Relaxed structures from a DFT study of a Si vacancy near the interface of Si3N4 on Si(001)

They can include metastable forms and reference structures, such as a clean host or a free molecule. Learned potentials proposed many of the starting structures, and made any amorphous part.

A periodic cell (H18N72Si162, charge -1, net moment 1 μB), relaxed in HSE06:
252
Lattice="11.5491 0 0 0 11.5491 0 0.5542 0.4135 28.1478" pbc="T T T"
N 6.869 3.551 0.029
Si 6.559 8.963 0.039
N 11.41 5.033 0.108
N 6.551 10.648 0.128
H 0.093 6.005 0.263
N 4.043 3.959 0.458
N 4.154 0.239 0.58
Si 9.708 0.468 0.797
Si 9.927 4.574 0.989
Si 9.72 8.485 0.961
Si 2.491 3.481 1.141
Si 5.642 3.817 1.206
Si 2.547 11.536 1.242
Si 2.828 7.743 1.342
Si 5.642 11.426 1.414
Si 5.217 7.851 1.559
Si 9.969 2.382 2.211
Si 2.137 5.676 2.336
Si 9.781 6.411 2.373
Si 5.89 5.821 2.501
Si 9.638 10.218 2.479
Si 5.992 1.933 2.566
Si 2.175 9.655 2.586
Si 2.277 1.826 2.7
Si 5.722 9.694 2.937
Si 8.038 2.177 3.709
Si 0.2 6.069 3.687
Si 0.209 2.168 3.773
Si 7.879 6.062 3.757
Si 0.106 9.895 3.766
Si 3.975 5.784 3.88
Si 7.836 9.86 3.952
Si 4.154 1.946 4.051
Si 3.848 9.75 4.23
Si 0.196 4.126 5.094
Si 7.936 4.093 5.099
Si 0.184 7.929 5.13
Si 0.176 0.247 5.176
Si 7.902 0.292 5.209
Si 7.862 7.888 5.23
Si 4.057 3.943 5.295
Si 3.96 7.706 5.313
Si 4.015 0.143 5.493
Si 6.034 4.045 6.548
Si 9.839 4.077 6.488
Si 9.824 7.842 6.531
Si 9.821 0.211 6.573
Si 2.072 4.044 6.552
Si 2.032 7.849 6.607
Si 5.944 7.842 6.591
Si 2.018 0.221 6.677
Si 6.028 0.204 6.673
Si 9.826 2.187 7.893
Si 9.829 5.936 7.937
Si 2.076 9.779 7.949
Si 5.991 9.768 7.949
Si 9.824 9.778 7.871
Si 2.048 2.171 7.977
Si 5.994 2.165 7.97
Si 2.066 5.935 7.959
Si 5.987 5.937 7.956
Si 4.023 2.168 9.28
Si 7.933 2.186 9.3
Si 11.691 2.187 9.333
Si 7.905 5.938 9.317
Si 11.728 5.921 9.346
Si 4.027 5.957 9.278
Si 7.935 9.742 9.269
Si 4.032 9.784 9.269
Si 11.699 9.751 9.289
Si 7.957 0.184 10.514
Si 11.691 0.182 10.546
Si 4.033 0.19 10.561
Si 4.02 4.071 10.683
Si 7.924 7.848 10.684
Si 11.718 7.845 10.696
Si 4.035 7.863 10.662
Si 0.211 4.059 10.786
Si 7.873 4.066 10.757
Si 6.032 0.196 11.804
Si 2.061 0.206 11.855
Si 9.816 11.683 11.941
Si 2.106 7.846 12.039
Si 5.977 7.834 12.009
Si 5.891 4.083 12.105
Si 9.815 4.079 12.107
Si 9.816 7.791 12.1
Si 2.18 4.093 12.154
Si 2.094 9.872 13.232
Si 6.015 9.867 13.182
Si 2.18 2.029 13.328
Si 5.913 2.016 13.266
Si 9.823 2.057 13.272
Si 9.824 9.778 13.341
Si 5.844 6.012 13.522
Si 9.812 5.924 13.614
Si 2.215 6.034 13.568
Si 4.074 10.394 14.374
Si 7.863 1.983 14.532
Si 4.072 1.289 14.576
Si 11.761 2.041 14.583
Si 7.873 9.741 14.644
Si 11.763 9.814 14.675
Si 7.775 5.843 14.898
Si 11.82 5.969 14.962
Si 4.049 6.227 15.087
Si 4.12 8.579 15.844
Si 7.881 11.692 15.945
Si 11.759 11.752 16.004
Si 7.798 3.71 16.076
Si 11.718 3.823 16.083
Si 7.773 7.872 16.119
Si 0.318 8.031 16.227
Si 4.195 1.511 16.908
H 9.614 9.828 17.132
Si 9.763 0.685 17.28
Si 9.771 3.164 17.283
Si 9.75 8.335 17.279
Si 5.881 8.55 17.404
Si 2.39 8.777 17.373
Si 2.04 0.375 17.535
Si 6.108 11.692 17.516
Si 6.233 2.912 17.735
Si 1.643 3.19 17.852
N 6.074 10.092 18.213
N 2.133 10.328 18.285
H 6.278 6.553 18.544
N 2.772 7.478 18.494
N 6.667 1.379 18.649
N 1.32 1.591 18.614
N 5.614 7.319 18.614
N 9.752 3.98 18.896
N 6.612 4.208 18.936
H 11.59 7.241 18.86
N 1.252 4.495 18.99
H 6.78 10.031 18.953
Si 4.158 6.8 19.334
N 3.974 5.062 19.404
Si 9.898 11.172 19.434
Si 1.367 7.376 19.492
N 11.124 9.922 19.46
Si 9.822 8.729 19.597
Si 8.185 4.048 19.717
Si 11.261 4.235 19.804
Si 1.241 10.185 19.8
Si 5.313 4.224 20.146
N 8.718 10.061 20.091
Si 0.611 1.334 20.192
Si 2.434 4.901 20.242
Si 6.509 1.647 20.339
N 10.526 0.807 20.45
N 1.654 8.757 20.526
H 9.902 1.573 20.683
N 5.098 2.618 20.68
N 11.946 2.917 20.726
N 7.821 2.667 20.757
N 1.741 6.362 20.772
H 4.003 10.251 20.907
N 1.533 11.537 20.882
N 9.303 7.79 20.99
N 8.361 5.099 21.1
N 4.161 7.156 21.135
H 6.105 8.629 21.12
N 10.925 5.104 21.296
H 6.499 5.709 21.525
Si 2.591 7.732 21.496
N 6.027 0.553 21.606
N 5.745 5.04 21.618
Si 8.348 9.231 21.588
Si 9.577 6.189 21.689
N 3.054 4.375 21.794
N 6.622 9.224 21.763
N 3.989 10.42 21.913
Si 11.222 3.55 22.105
Si 8.274 3.677 22.07
Si 4.871 1.777 22.176
Si 4.276 5.689 22.169
Si 5.702 10.567 22.34
Si 2.637 11.482 22.255
N 3.157 1.579 22.39
H 11.595 8.74 22.437
N 9.758 2.876 22.47
Si 2.488 3.117 22.839
H 11.01 11.608 22.817
N 11.308 7.983 23.043
N 2.417 8.09 23.092
N 0.81 3.071 23.249
N 8.974 9.578 23.22
N 9.271 6.458 23.427
N 5.429 2.036 23.833
N 7.954 3.86 23.778
Si 9.818 8.121 23.817
N 2.093 10.85 23.827
N 10.887 11.564 23.828
N 8.216 0.978 23.891
N 4.229 5.949 23.886
Si 1.109 7.44 23.914
Si 9.075 2.462 23.962
N 6.057 10.819 24.043
N 1.367 5.801 24.093
Si 9.227 11.111 24.185
H 4.429 7.937 24.252
Si 2.662 9.256 24.306
N 3.085 3.54 24.371
Si 6.578 0.887 24.458
H 0.616 5.292 24.548
Si 8.393 5.377 24.51
Si 2.838 5.213 24.734
N 4.292 8.837 24.702
Si 0.797 11.559 24.782
Si 11.969 2.759 24.864
N 7.036 6.332 24.911
Si 5.49 5.659 25.01
N 10.262 2.541 25.12
Si 4.462 2.807 25.074
N 1.398 8.445 25.308
Si 5.548 9.774 25.317
N 1.287 1.503 25.548
N 10.095 8.426 25.544
N 5.228 4.16 25.786
N 11.947 4.108 25.916
N 8.8 10.852 25.86
N 9.135 4.949 26.036
N 11.892 10.728 26.15
N 6.568 1.019 26.203
Si 11.661 9.054 26.248
N 3.923 1.742 26.322
Si 10.309 3.769 26.277
N 6.975 8.855 26.302
Si 8.817 9.243 26.354
N 2.813 5.351 26.479
Si 6.752 7.092 26.462
N 4.741 10.584 26.548
N 5.176 6.537 26.562
Si 2.307 1.731 26.949
Si 7.995 0.401 27.039
Si 5.033 0.642 27.01
H 4.016 10.056 27.012
Si 4.436 5.077 27.064
Si 1.425 4.59 27.165
H 10.246 3.292 27.66
Si 8.583 5.118 27.7
N 7.765 6.604 27.718
Si 11.995 11.087 27.825
N 9.028 1.338 27.908
N 2.067 3.199 27.941
N 11.602 9.261 28.017
N 2.032 11.9 28.005
H 7.766 3 28.121
H 8.363 7.339 28.084
H 3.003 8.346 28.061
N 8.842 9.011 28.061

A periodic cell (H18N72Si162, charge -2), relaxed in HSE06:
252
Lattice="11.5491 0 0 0 11.5491 0 0.5542 0.4135 28.1478" pbc="T T T"
N 6.874 3.55 0.033
Si 6.564 8.959 0.029
N 11.416 5.028 0.104
N 6.557 10.644 0.124
H 0.1 6 0.259
N 4.047 3.958 0.456
N 4.158 0.234 0.574
Si 9.711 0.467 0.794
Si 9.932 4.571 0.984
Si 9.724 8.484 0.956
Si 2.494 3.481 1.136
Si 5.644 3.817 1.206
Si 2.551 11.536 1.237
Si 2.829 7.744 1.343
Si 5.646 11.423 1.409
Si 5.22 7.851 1.554
Si 9.968 2.381 2.211
Si 2.137 5.677 2.337
Si 9.782 6.409 2.369
Si 5.889 5.822 2.502
Si 9.639 10.216 2.476
Si 5.991 1.932 2.566
Si 2.175 9.657 2.586
Si 2.276 1.827 2.697
Si 5.722 9.694 2.934
Si 8.035 2.179 3.711
Si 0.198 6.072 3.69
Si 0.207 2.169 3.774
Si 7.879 6.065 3.758
Si 0.105 9.897 3.768
Si 3.973 5.788 3.882
Si 7.835 9.862 3.952
Si 4.151 1.949 4.051
Si 3.848 9.753 4.23
Si 0.189 4.128 5.098
Si 7.931 4.097 5.103
Si 0.177 7.932 5.137
Si 0.171 0.25 5.18
Si 7.897 0.294 5.212
Si 7.858 7.891 5.233
Si 4.051 3.946 5.298
Si 3.955 7.711 5.318
Si 4.01 0.146 5.494
Si 9.832 4.082 6.497
Si 9.815 7.849 6.541
Si 9.814 0.217 6.578
Si 2.064 4.049 6.558
Si 6.026 4.049 6.553
Si 5.938 7.846 6.596
Si 2.026 7.855 6.613
Si 2.012 0.227 6.681
Si 6.022 0.208 6.677
Si 9.815 2.191 7.902
Si 9.817 5.943 7.949
Si 9.811 9.787 7.882
Si 2.038 2.175 7.984
Si 5.984 2.169 7.976
Si 2.054 5.941 7.967
Si 5.974 5.94 7.963
Si 2.067 9.787 7.957
Si 5.982 9.773 7.956
Si 4.012 2.174 9.288
Si 7.919 2.191 9.311
Si 11.681 2.193 9.342
Si 7.888 5.942 9.329
Si 4.013 5.962 9.289
Si 4.023 9.792 9.278
Si 7.921 9.755 9.285
Si 11.689 9.761 9.297
Si 11.716 5.931 9.36
Si 7.932 0.197 10.54
Si 4.019 0.198 10.573
Si 11.676 0.19 10.559
Si 4.003 4.076 10.695
Si 4.019 7.87 10.671
Si 7.904 7.855 10.693
Si 11.706 7.859 10.709
Si 7.856 4.069 10.77
Si 11.744 4.066 10.798
Si 6.004 0.223 11.838
Si 2.049 0.211 11.867
Si 5.958 7.854 12.024
Si 9.8 11.693 11.956
Si 5.872 4.089 12.121
Si 9.798 4.081 12.121
Si 9.798 7.794 12.106
Si 2.095 7.861 12.057
Si 2.162 4.09 12.168
Si 5.976 9.887 13.205
Si 2.161 2.025 13.348
Si 5.869 2.039 13.316
Si 9.807 2.062 13.297
Si 9.79 9.78 13.344
Si 2.078 9.887 13.259
Si 5.843 6.024 13.527
Si 9.808 5.93 13.623
Si 2.198 6.038 13.574
Si 4.048 10.438 14.422
Si 7.841 2.013 14.55
Si 11.744 2.024 14.611
Si 4.026 1.34 14.672
Si 7.84 9.776 14.657
Si 11.724 9.8 14.676
Si 7.773 5.858 14.907
Si 11.815 5.926 14.977
Si 4.042 6.24 15.08
Si 4.108 8.584 15.844
Si 7.779 11.725 15.965
Si 11.674 11.716 16.02
Si 7.83 3.742 16.097
Si 11.804 3.786 16.133
Si 7.751 7.898 16.119
Si 11.855 8.001 16.216
Si 3.987 1.713 17.016
H 9.619 9.822 17.132
Si 9.69 0.687 17.271
Si 9.811 3.179 17.258
Si 9.741 8.326 17.27
Si 5.863 8.592 17.41
Si 2.376 8.746 17.368
Si 1.989 0.309 17.492
Si 5.961 11.765 17.517
Si 6.206 2.994 17.721
Si 1.832 3.1 17.835
N 6.02 10.142 18.206
N 2.115 10.269 18.279
N 2.776 7.454 18.492
N 6.646 1.417 18.622
N 1.284 1.526 18.585
H 6.302 6.606 18.56
N 5.622 7.358 18.624
N 9.798 3.972 18.888
H 11.596 7.192 18.851
H 6.747 10.1 18.927
N 6.672 4.26 18.954
N 1.335 4.43 18.979
Si 4.174 6.808 19.334
N 4.027 5.072 19.41
Si 9.881 11.165 19.421
Si 1.372 7.341 19.485
N 11.111 9.913 19.454
Si 9.818 8.718 19.588
Si 8.234 4.047 19.706
Si 11.324 4.203 19.774
Si 1.232 10.155 19.789
Si 5.373 4.25 20.147
N 8.709 10.043 20.086
Si 0.605 1.302 20.16
Si 2.481 4.879 20.224
Si 6.522 1.661 20.31
N 10.518 0.783 20.453
N 1.628 8.724 20.527
H 9.9 1.559 20.668
N 5.131 2.647 20.687
N 7.851 2.658 20.741
N 0.414 2.88 20.718
N 1.765 6.331 20.763
H 4.006 10.23 20.9
N 1.531 11.509 20.874
N 9.32 7.778 20.993
N 8.397 5.088 21.104
N 4.171 7.161 21.139
H 6.115 8.64 21.1
N 10.962 5.084 21.276
H 6.522 5.74 21.546
Si 2.59 7.712 21.487
N 6.035 0.557 21.587
N 5.779 5.059 21.636
Si 8.353 9.218 21.581
Si 9.614 6.171 21.68
N 3.085 4.369 21.794
N 6.627 9.216 21.766
N 3.997 10.415 21.903
Si 11.24 3.532 22.083
Si 8.294 3.665 22.058
Si 4.887 1.783 22.159
Si 4.293 5.689 22.164
Si 2.642 11.477 22.232
Si 5.71 10.57 22.32
N 3.171 1.574 22.374
H 11.603 8.711 22.402
N 9.777 2.869 22.471
Si 2.504 3.111 22.825
H 11.015 11.606 22.809
N 11.319 7.98 23.042
N 2.425 8.083 23.085
N 0.825 3.067 23.242
N 8.978 9.567 23.22
N 9.294 6.444 23.425
N 5.438 2.033 23.827
N 7.967 3.848 23.772
Si 9.827 8.112 23.808
N 2.104 10.85 23.819
N 10.895 11.556 23.821
N 8.227 0.971 23.889
N 4.238 5.946 23.886
Si 1.12 7.438 23.909
Si 9.089 2.454 23.956
N 6.064 10.818 24.031
N 1.377 5.799 24.091
H 4.436 7.934 24.244
Si 9.235 11.102 24.177
Si 2.671 9.256 24.29
Si 6.586 0.885 24.447
N 3.092 3.532 24.366
H 0.621 5.284 24.528
Si 8.407 5.366 24.5
Si 2.848 5.206 24.725
N 4.298 8.833 24.697
Si 0.807 11.555 24.77
Si 11.98 2.757 24.853
N 7.049 6.322 24.907
Si 5.501 5.652 25.003
N 10.274 2.53 25.119
Si 4.471 2.801 25.065
N 1.408 8.444 25.304
Si 5.555 9.774 25.302
N 1.295 1.499 25.543
N 10.104 8.42 25.54
N 5.237 4.153 25.783
N 11.955 4.103 25.91
N 8.81 10.848 25.857
N 9.141 4.936 26.034
N 11.9 10.726 26.142
N 6.575 1.012 26.196
Si 11.67 9.052 26.239
N 3.931 1.738 26.318
Si 10.319 3.758 26.272
N 6.984 8.85 26.296
Si 8.827 9.237 26.347
N 2.822 5.346 26.474
Si 6.764 7.085 26.454
N 4.753 10.578 26.543
N 5.188 6.53 26.558
Si 2.314 1.728 26.94
Si 5.04 0.638 27.003
H 4.02 10.052 26.995
Si 8.002 11.945 27.031
Si 4.444 5.072 27.057
Si 1.432 4.587 27.157
H 10.264 3.288 27.659
Si 8.59 5.111 27.694
N 7.774 6.599 27.713
Si 12 11.086 27.817
N 9.03 1.335 27.905
N 2.073 3.196 27.937
N 11.606 9.261 28.012
N 2.037 11.898 28
H 7.768 2.997 28.123
H 8.373 7.335 28.077
H 3.003 8.346 28.062
N 8.847 9.008 28.056
